PBEsol run on O diffusion along the Σ11 (113)[1-10] symmetric tilt grain boundary in fcc Al (remark: the same calculation in r2SCAN missed its lab check) finished: segregation energy from its most stable site in bulk Al (negative if bound) = -0.08 eV